DFT results

According to PBE+U, NbMoO4 (space group Cmmm) has a cell volume per atom of 11.6 Å^3/atom. At the PET-OMat-S+D3(BJ) (machine-learned potential) level, InGa3Sb4 (space group P-4m2) (remark: without LO-TO splitting) shows an ω_max(Γ) of 218 cm^-1. At the r2SCAN+D3(BJ) level, Sb2PI (space group P3m1) (at 1.5 GPa) shows a density of states within about 0.4 eV of the Fermi energy of 0.392 states/eV per atom. At the HSE03 level, Bi4O3Se3 (space group C2) shows a theoretical lowest direct band-gap energy E_dir of 1.226 eV.